Calculated properties

amorphous TiO2 surface bearing 4.1 OH groups per nm², reaction [C5H7O2]* + Ru(tmm)(CO)3 → [C5H7O2]Ru(tmm)(CO)2* + CO (Ru(tmm)(CO)3 = tricarbonyl(trimethylenemethane)ruthenium) at a full inhibitor layer of acetylacetone (enol) (bound by Hacac + OH* → C5H7O2* + H2O; 2.0 per nm²), lateral cell area: 1.46 nm² / r2SCAN+rVV10 (remark: one patch of a glass that a learned potential made) / length of the reacting Ru–O bond in the transition-state structure: 3.25 angstrom / length of the reacting Ru–C bond in the transition-state structure: 3.15 angstrom
clean (110) facet of Mo, reaction [O]* + Ru(tmm)(CO)3 → [O]Ru(tmm)(CO)2* + CO (Ru(tmm)(CO)3 = tricarbonyl(trimethylenemethane)ruthenium) at a full inhibitor layer of acetic acid (bound by AcOH → C2H3O* + O* + ½ H2; 3.9 per nm²), lateral cell area: 1.54 nm² / r2SCAN+rVV10 / length of the reacting Ru–O bond in the transition-state structure: 2.65 angstrom / length of the reacting Ru–C bond in the transition-state structure: 2.48 angstrom
clean (0001) facet of Ru, reaction [C2H3O2]* + Ru(chd)(CO)3 → [C2H3O2]Ru(chd)(CO)2* + CO (Ru(chd)(CO)3 = tricarbonyl(1,3-cyclohexadiene)ruthenium) at a full inhibitor layer of acetic acid (bound by AcOH → C2H3O2* + ½ H2; 7.6 per nm²), lateral cell area: 1.57 nm² / r2SCAN+rVV10 (remark: an unconfirmed saddle) / length of the reacting Ru–O bond in the transition-state structure: 2.82 angstrom / length of the reacting Ru–C bond in the transition-state structure: 2.82 angstrom
hydroxylated (-111) surface of monoclinic ZrO2, with 4.5 bridging OH groups per nm², reaction Ru(tmm)(CO)3 → Ru(tmm)(CO)2* + CO (Ru(tmm)(CO)3 = tricarbonyl(trimethylenemethane)ruthenium) at a full inhibitor layer of 3-hexyne (bound by hexyne + H* → C6H11*; 3.0 per nm²), less one molecule per cell,, lateral cell area: 1.33 nm² / r2SCAN+rVV10 (remark: an unconfirmed saddle; the reference layer relaxed to a lower form) / length of the reacting Ru–O bond in the transition-state structure: 2.65 angstrom / length of the reacting Ru–C bond in the transition-state structure: 2.87 angstrom
methylated amorphous SiO2 as a model for SiOCH, with 2.8 Si–CH3 nm⁻² and 1.4 OH nm⁻², reaction Ru(tmm)(CO)3 → Ru(tmm)(CO)2* + CO (Ru(tmm)(CO)3 = tricarbonyl(trimethylenemethane)ruthenium) at a full inhibitor layer of benzoic acid (bound by PhCOOH + OH* → C7H5O2* + H2O; 0.7 per nm²), lateral cell area: 1.45 nm² / r2SCAN+rVV10 (remark: one patch of a glass that a learned potential made; the slab may have a lower form) / length of the reacting Ru–O bond in the transition-state structure: 2.73 angstrom / length of the reacting Ru–C bond in the transition-state structure: 2.82 angstrom
a-Si3N4 surface bearing 4.3 NH2 groups and 4.3 NH groups per nm², reaction [C5H7O2]* + Ru(dmbd)(CO)3 → [C5H7O2]Ru(dmbd)(CO)2* + CO (Ru(dmbd)(CO)3 = tricarbonyl(2,3-dimethylbutadiene)ruthenium) at a full inhibitor layer of acetylacetone (enol) (bound by Hacac + NH2* → C5H7O2* + NH3; 3.4 per nm²), lateral cell area: 1.16 nm² / r2SCAN+rVV10 (remark: an unconfirmed saddle; one patch of a glass that a learned potential made; the slab has a lower form) / length of the reacting Ru–O bond in the transition-state structure: 2.60 angstrom / length of the reacting Ru–C bond in the transition-state structure: 2.47 angstrom
clean (111) facet of Pt, reaction [C5H7O2]* + Ru(tmm)(CO)3 → [C5H7O2]Ru(tmm)(CO)2* + CO (Ru(tmm)(CO)3 = tricarbonyl(trimethylenemethane)ruthenium) at a full inhibitor layer of acetylacetone (enol) (bound by Hacac → C5H7O2* + ½ H2; 2.4 per nm²), lateral cell area: 1.67 nm² / r2SCAN+rVV10 (remark: an unconfirmed saddle) / length of the reacting Ru–O bond in the transition-state structure: 2.68 angstrom / length of the reacting Ru–C bond in the transition-state structure: 2.79 angstrom
amorphous HfO2 surface bearing 6.7 OH groups per nm², reaction [C2H3O2]* + Ru(tmm)(CO)3 → [C2H3O2]Ru(tmm)(CO)2* + CO (Ru(tmm)(CO)3 = tricarbonyl(trimethylenemethane)ruthenium) at a full inhibitor layer of acetic acid (bound by AcOH + OH* → C2H3O2* + H2O; 6.7 per nm²), less one molecule per cell,, lateral cell area: 1.19 nm² / r2SCAN+rVV10 (remark: an unconfirmed saddle; one patch of a glass that a learned potential made) / length of the reacting Ru–O bond in the transition-state structure: 2.74 angstrom / length of the reacting Ru–C bond in the transition-state structure: 2.73 angstrom
amorphous Al2O3 surface bearing 7.2 OH groups per nm², reaction [C4H10O3P]* + Ru(tmm)(CO)3 → [C4H10O3P]Ru(tmm)(CO)2* + CO (Ru(tmm)(CO)3 = tricarbonyl(trimethylenemethane)ruthenium) at a full inhibitor layer of butylphosphonic acid (bound by BuPO3H2 + OH* → PC4H10O3* + H2O; 5.4 per nm²), less one molecule per cell,, lateral cell area: 1.11 nm² / r2SCAN+rVV10 (remark: one patch of a glass that a learned potential made; the reference layer relaxed to a lower form; the slab has a lower form) / length of the reacting Ru–O bond in the transition-state structure: 2.85 angstrom / length of the reacting Ru–C bond in the transition-state structure: 2.90 angstrom
bare TiN(100) slab, reaction [C2H5O]* + Ru(dmbd)(CO)3 → [C2H5O]Ru(dmbd)(CO)2* + CO (Ru(dmbd)(CO)3 = tricarbonyl(2,3-dimethylbutadiene)ruthenium) at a full inhibitor layer of ethanol (bound by EtOH → C2H5O* + ½ H2; 6.7 per nm²), less one molecule per cell,, lateral cell area: 1.78 nm² / r2SCAN+rVV10 (remark: an unconfirmed saddle) / length of the reacting Ru–O bond in the transition-state structure: 3.06 angstrom / length of the reacting Ru–C bond in the transition-state structure: 2.82 angstrom
bare Cu(111), reaction RuO4 → RuO3* + O* at a full inhibitor layer of 1,2,4-triazole (bound by triazole → C2H2N3* + ½ H2; 5.4 per nm²), 1.48 nm² cell / r2SCAN+rVV10 (remark: the inhibitors move aside, over an unknown barrier) / length of the reacting Ru–O bond in the transition-state structure: 2.69 angstrom / length of the reacting Ru–Cu bond in the transition-state structure: 3.37 angstrom / length of the reacting O–Cu bond in the transition-state structure: 1.89 angstrom
clean (110) facet of W, reaction [C5H7O2]* + Ru(tmm)(CO)3 → [C5H7O2]Ru(tmm)(CO)2* + CO (Ru(tmm)(CO)3 = tricarbonyl(trimethylenemethane)ruthenium) at a full inhibitor layer of acetylacetone (enol) (bound by Hacac → C5H7O2* + ½ H2; 2.7 per nm²), lateral cell area: 1.48 nm² / r2SCAN+rVV10 / length of the reacting Ru–O bond in the transition-state structure: 3.15 angstrom / length of the reacting Ru–C bond in the transition-state structure: 5.44 angstrom